Computed values

KMo6S8 in R-3 by DFT-r2SCAN => root mean square Fermi velocity 1.68 10⁵ m/s, plasma energy ratio max(ħω_p)/min(ħω_p) 1.03